DFT results

| crystal | system | theory | remark | result |
|---|---|---|---|---|
| reaction cyclo[C(CH)CCHCHCH]* → cyclo[CCCHCHCH]* + CH* on Si-terminated ZrSi2(021) (axes c < a < b) | - | harmonic transition-state theory on r²SCAN+rVV10//rev-vdW-DF2 | the same calculation in rev-vdW-DF2 missed its lab check on barriers; a much lower path may exist | log10 of the forward rate constant in s⁻¹ at 200 °C -8.1; log10 of the forward rate constant in s⁻¹ at 300 °C -4.3; log10 of the forward rate constant in s⁻¹ at 400 °C -1.6; log10 of the reverse rate coefficient in s⁻¹ per surface site at 300 °C, for unit coverages of the reacting species -4.8 |
| the reaction CH3OH* → CH2OH* + H* on Mo(110) precovered with 8.0 O per nm² | 1.12 nm² cell | harmonic transition-state theory on RPBE//rev-vdW-DF2 | - | log10 of the forward rate constant in s⁻¹ at 200 °C -1.5; log10 of the forward rate constant in s⁻¹ at 300 °C 0.8; log10 of the forward rate constant in s⁻¹ at 400 °C 2.5; log10 of the reverse rate coefficient in s⁻¹ per surface site at 300 °C, for unit coverages of the reacting species 3.4 |
| the reaction CH3OH* → CH3O* + H* on Rh(111) precovered with 1.9 (MeCp) per nm² | 1.57 nm² cell | harmonic transition-state theory on optB88-vdW//rev-vdW-DF2 | the same calculation in rev-vdW-DF2 missed its lab check on clean surfaces' barriers | log10 of the forward rate constant in s⁻¹ at 200 °C 6.2; log10 of the forward rate constant in s⁻¹ at 300 °C 7.1; log10 of the forward rate constant in s⁻¹ at 400 °C 7.7; log10 of the reverse rate coefficient in s⁻¹ per surface site at 300 °C, for unit coverages of the reacting species 6.9 |
| the reaction Ti(cyclo[CCHCHCHCH])* → Ti* + cyclo[CCHCHCHCH]* on Si/Ti-terminated C54-TiSi2(131) (axes a < b < c) | - | harmonic transition-state theory on RPBE//rev-vdW-DF2 | DFT didn't follow the whole path | log10 of the forward rate constant in s⁻¹ at 200 °C -5.9; log10 of the forward rate constant in s⁻¹ at 300 °C -2.5; log10 of the forward rate constant in s⁻¹ at 400 °C -0.1; log10 of the reverse rate coefficient in s⁻¹ per surface site at 300 °C, for unit coverages of the reacting species 2.9 |
| the reaction cyclo[C(CH2CH3)(O)CHCHCHCH]* → cyclo[C(CH2CH3)(O)CHCCHCH]* + H* on Ir(100) | - | harmonic transition-state theory on r²SCAN+rVV10//rev-vdW-DF2 | the same calculation in rev-vdW-DF2 missed its lab check on barriers | log10 of the forward rate constant in s⁻¹ at 200 °C 5.6; log10 of the forward rate constant in s⁻¹ at 300 °C 6.9; log10 of the forward rate constant in s⁻¹ at 400 °C 7.9; log10 of the reverse rate coefficient in s⁻¹ per surface site at 300 °C, for unit coverages of the reacting species 7.5 |
| elementary step CuO(cod)(ads) → CuO(ads) + cod(ads) on Cu(111) | cod: 1,5-cyclooctadiene | harmonic transition-state theory on rev-vdW-DF2 | this method missed its lab check on barriers; the saddle has no imaginary mode on a rigid slab | log10 of the forward rate constant in s⁻¹ at 200 °C 1.6; log10 of the forward rate constant in s⁻¹ at 300 °C 3.7; log10 of the forward rate constant in s⁻¹ at 400 °C 5.1; log10 of the reverse rate coefficient in s⁻¹ per surface site at 300 °C, for unit coverages of the reacting species 12.2 |
| MoO2Cl2* → MoOCl2* + O* on Mo-precovered, Si-terminated Mo3Si(110) (17.7 Mo/nm²) | 1.35 nm² cell | harmonic transition-state theory on rev-vdW-DF2 | this method missed its lab check on clean surfaces' barriers; an adsorbed state may be short-lived; it may split as it lands; the barrier may be far too high, as the path may not begin at the reactant's lowest pose; may be too fast, as any rise to the separated fragments isn't counted | log10 of the forward rate constant in s⁻¹ at 200 °C 7.6; log10 of the forward rate constant in s⁻¹ at 300 °C 8.4; log10 of the forward rate constant in s⁻¹ at 400 °C 9.0 |
| the reaction C2H4* → 2 CH2* on Al/Cu-terminated θ-CuAl2(101) | - | harmonic transition-state theory on RPBE//rev-vdW-DF2 | the saddle has no imaginary mode on a rigid slab | log10 of the forward rate constant in s⁻¹ at 200 °C 3.9; log10 of the forward rate constant in s⁻¹ at 300 °C 5.5; log10 of the forward rate constant in s⁻¹ at 400 °C 6.6; log10 of the reverse rate coefficient in s⁻¹ per surface site at 300 °C, for unit coverages of the reacting species 8.3; log₁₀ of the surface reaction probability per collision from the gas phase at 300 °C -12.0 |
| the reaction Ni(tmeda)* → Ni(CH3N(CH3)CH2CHN(CH3)CH3)* + H* on Al-terminated NiAl(100) | tmeda: tetramethylethylenediamine | harmonic transition-state theory on optB88-vdW//rev-vdW-DF2 | the same calculation in rev-vdW-DF2 missed its lab check on barriers; the barrier may be too low, as DFT didn't follow the whole path | log10 of the forward rate constant in s⁻¹ at 200 °C 2.4; log10 of the forward rate constant in s⁻¹ at 300 °C 4.4; log10 of the forward rate constant in s⁻¹ at 400 °C 5.8; log10 of the reverse rate coefficient in s⁻¹ per surface site at 300 °C, for unit coverages of the reacting species -1.2 |
| scission of SiH3CH3* into CH3* and SiH3* on Si-terminated MoSi2 (112) in its tetragonal form, precovered with 5.6 I atoms per nm² | 1.24 nm² cell | harmonic transition-state theory on r²SCAN+rVV10//rev-vdW-DF2 | the same calculation in rev-vdW-DF2 missed its lab check on clean surfaces' barriers; the surface itself rearranges; the barrier may be far too high, as the path may not begin at the reactant's lowest pose; the layer rearranges into a higher form than its reference, and a lower one may exist; the search may have missed a lower arrangement of the layer | log10 of the forward rate constant in s⁻¹ at 200 °C -12.5; log10 of the forward rate constant in s⁻¹ at 300 °C -8.4; log10 of the forward rate constant in s⁻¹ at 400 °C -5.5; log10 of the reverse rate coefficient in s⁻¹ per surface site at 300 °C, for unit coverages of the reacting species -4.1 |
| reaction SiH3N(CH3)2* → N(CH3)2* + SiH3* on Si-terminated IrSi(011) (axes b < a < c) precovered with 7.6 Cl per nm² | 1.57 nm² cell | harmonic transition-state theory on RPBE//rev-vdW-DF2 | it may split as it lands; the layer rearranges into a higher form than its reference, and a lower one may exist; may be too fast, as any rise to the separated fragments isn't counted; the reactant is unbound in this method, so this means little | log10 of the forward rate constant in s⁻¹ at 200 °C -28.1; log10 of the forward rate constant in s⁻¹ at 300 °C -21.5; log10 of the forward rate constant in s⁻¹ at 400 °C -16.8 |
| formation of CH3* and OH* from CH3OH* on ruthenium (0001) precovered with CH2CHCHCH2 at an areal density of 2.0 × 10¹⁴ cm⁻² | 1.02 nm² cell | harmonic transition-state theory on rev-vdW-DF2 | this method missed its lab check on clean surfaces' barriers; a structure isn't fully relaxed; a lower path, on which other bonds change too, may exist | log10 of the forward rate constant in s⁻¹ at 200 °C 1.7; log10 of the forward rate constant in s⁻¹ at 300 °C 4.1; log10 of the forward rate constant in s⁻¹ at 400 °C 5.8; log10 of the reverse rate coefficient in s⁻¹ per surface site at 300 °C, for unit coverages of the reacting species -4.3; log₁₀ of the reaction probability per gas-surface collision at 300 °C, without blocking by the layer -7.6 |
| reaction Ni(CH2CHCH2)(Cp)* → Ni(CH2CCH2)(Cp)* + H* on Ni-terminated δ-Ni2Si(100) (axes b < a < c) precovered with 22.9 Ni per nm² | 1.05 nm² cell | harmonic transition-state theory on RPBE//rev-vdW-DF2 | an adsorbate's ring lies on the surface, and has nearly left its metal; an adsorbed state may be short-lived; the program warned about an electronic state; may be too fast, as any rise to the separated fragments isn't counted | log10 of the forward rate constant in s⁻¹ at 200 °C 1.9; log10 of the forward rate constant in s⁻¹ at 300 °C 3.9; log10 of the forward rate constant in s⁻¹ at 400 °C 5.2 |
| the reaction HCN* → CH* + N* on Al-terminated D023-ZrAl3(110) | - | harmonic transition-state theory on r²SCAN+rVV10//rev-vdW-DF2 | the same calculation in rev-vdW-DF2 missed its lab check on barriers | log10 of the forward rate constant in s⁻¹ at 200 °C 7.3; log10 of the forward rate constant in s⁻¹ at 300 °C 8.3; log10 of the forward rate constant in s⁻¹ at 400 °C 9.0; log10 of the reverse rate coefficient in s⁻¹ per surface site at 300 °C, for unit coverages of the reacting species -2.6; log₁₀ of the surface reaction probability per collision from the gas phase at 300 °C 0.0 |
| NH* → H* + N* on Al-terminated Ni2Al3(10-11) | - | harmonic transition-state theory on RPBE//rev-vdW-DF2 | - | log10 of the forward rate constant in s⁻¹ at 200 °C -0.4; log10 of the forward rate constant in s⁻¹ at 300 °C 2.0; log10 of the forward rate constant in s⁻¹ at 400 °C 3.7; log10 of the reverse rate coefficient in s⁻¹ per surface site at 300 °C, for unit coverages of the reacting species -2.6 |
| SiH2Cl2* → SiHCl2* + H* on Br-precovered, Si-terminated NbSi2(10-12) (6.5 Br/nm²) | 1.53 nm² cell | harmonic transition-state theory on rev-vdW-DF2 | this method missed its lab check on clean surfaces' barriers; the surface itself rearranges; an adsorbed state may be short-lived; the layer rearranges into a higher form than its reference, and a lower one may exist | log10 of the forward rate constant in s⁻¹ at 200 °C 0.7; log10 of the forward rate constant in s⁻¹ at 300 °C 2.5; log10 of the forward rate constant in s⁻¹ at 400 °C 3.8 |
| reaction Hf(HN(CH3)2)(N(CH3)2)3(NH2)* → Hf(N(CH3)2)3(NH2)* + HN(CH3)2* on Hf/N-terminated HfN(100) | - | harmonic transition-state theory on r²SCAN+rVV10//rev-vdW-DF2 | the same calculation in rev-vdW-DF2 missed its lab check on barriers | log10 of the forward rate constant in s⁻¹ at 200 °C 5.1; log10 of the forward rate constant in s⁻¹ at 300 °C 6.5; log10 of the forward rate constant in s⁻¹ at 400 °C 7.5; log10 of the reverse rate coefficient in s⁻¹ per surface site at 300 °C, for unit coverages of the reacting species -1.6 |
| the reaction Rh(CH2CHCH2)(CO)2* → Rh(CO)2* + CH2CHCH2* on Al/Rh-terminated RhAl(110) precovered with 5.9 CH3 per nm² | 1.01 nm² cell | harmonic transition-state theory on optB88-vdW//rev-vdW-DF2 | the same calculation in rev-vdW-DF2 missed its lab check on clean surfaces' barriers; the barrier may be too high, as the path starts above the reactants' lowest state; the layer rearranges into a higher form than its reference, and a lower one may exist; the saddle is mainly another motion than the bond's breaking; may be too fast, as any rise to the separated fragments isn't counted | log10 of the forward rate constant in s⁻¹ at 200 °C -5.5; log10 of the forward rate constant in s⁻¹ at 300 °C -2.2; log10 of the forward rate constant in s⁻¹ at 400 °C 0.1; log₁₀ of the reaction probability per gas-surface collision at 300 °C, without blocking by the layer -4.2 |
| the reaction SiHCl3* → SiHCl2* + Cl* on Si-terminated TaSi2(10-12) precovered with 3.9 N(CH3)2 per nm² | 1.53 nm² cell | harmonic transition-state theory on r²SCAN+rVV10//rev-vdW-DF2 | the same calculation in rev-vdW-DF2 missed its lab check on clean surfaces' barriers; the barrier may be too low, as DFT didn't follow the whole path | log10 of the forward rate constant in s⁻¹ at 200 °C -0.8; log10 of the forward rate constant in s⁻¹ at 300 °C 1.6; log10 of the forward rate constant in s⁻¹ at 400 °C 3.3; log₁₀ of the reaction probability per gas-surface collision at 300 °C, without blocking by the layer -11.6 |
| reaction Rh(CO)* → Rh* + CO* on Si-terminated MnP-type RhSi(011) (axes b < a < c) precovered with 2.5 Cl per nm² | 1.58 nm² cell | harmonic transition-state theory on rev-vdW-DF2 | this method missed its lab check on clean surfaces' barriers | log10 of the forward rate constant in s⁻¹ at 200 °C -2.4; log10 of the forward rate constant in s⁻¹ at 300 °C 0.3; log10 of the forward rate constant in s⁻¹ at 400 °C 2.1; log10 of the reverse rate coefficient in s⁻¹ per surface site at 300 °C, for unit coverages of the reacting species 6.9 |
| SiCl2SiCl3* dissociation into SiCl3* and SiCl2* on the Si/Ti-terminated Ti5Si3(0001) surface | - | harmonic transition-state theory on optB88-vdW//rev-vdW-DF2 | the same calculation in rev-vdW-DF2 missed its lab check on barriers; the program warned about an electronic state | log10 of the forward rate constant in s⁻¹ at 200 °C 8.4; log10 of the forward rate constant in s⁻¹ at 300 °C 9.1; log10 of the forward rate constant in s⁻¹ at 400 °C 9.6; log10 of the reverse rate coefficient in s⁻¹ per surface site at 300 °C, for unit coverages of the reacting species -8.0 |
| Si3H8* → SiH3SiH2SiH2* + H* step on Si-terminated t-WSi2(112) at a CH3 precoverage of 4.8 nm⁻² | 1.24 nm² cell | harmonic transition-state theory on RPBE//rev-vdW-DF2 | the reactant is unbound in this method, so this means little | log10 of the forward rate constant in s⁻¹ at 200 °C -2.6; log10 of the forward rate constant in s⁻¹ at 300 °C -0.1; log10 of the forward rate constant in s⁻¹ at 400 °C 1.6 |
| decomposition of chemisorbed or physisorbed CH3CH(CH3)NCHCNCH(CH3)CH3 to surface-bound CH3CH(CH3)NCHCNC(CH3)CH3 and H on Co/Si-terminated CoSi2(110) | - | harmonic transition-state theory on r²SCAN+rVV10//rev-vdW-DF2 | the same calculation in rev-vdW-DF2 missed its lab check on barriers | log10 of the forward rate constant in s⁻¹ at 200 °C 2.9; log10 of the forward rate constant in s⁻¹ at 300 °C 4.6; log10 of the forward rate constant in s⁻¹ at 400 °C 5.8; log10 of the reverse rate coefficient in s⁻¹ per surface site at 300 °C, for unit coverages of the reacting species 6.5 |
| the reaction SiHBr* → SiBr* + H* on Si-terminated HfSi(210) (axes b < c < a) | - | harmonic transition-state theory on RPBE//rev-vdW-DF2 | - | log10 of the forward rate constant in s⁻¹ at 200 °C 9.0; log10 of the forward rate constant in s⁻¹ at 300 °C 9.8; log10 of the forward rate constant in s⁻¹ at 400 °C 10.2; log10 of the reverse rate coefficient in s⁻¹ per surface site at 300 °C, for unit coverages of the reacting species 11.3 |
| AlCl3I* → AlCl3* + I* step on a η2-CuAl(001) slab with Al/Cu termination, Miller indices referred to axes b < c < a | - | harmonic transition-state theory on optB88-vdW//rev-vdW-DF2 | the same calculation in rev-vdW-DF2 missed its lab check on barriers | log10 of the forward rate constant in s⁻¹ at 200 °C 11.5; log10 of the forward rate constant in s⁻¹ at 300 °C 11.6; log10 of the forward rate constant in s⁻¹ at 400 °C 11.7; log10 of the reverse rate coefficient in s⁻¹ per surface site at 300 °C, for unit coverages of the reacting species 8.1 |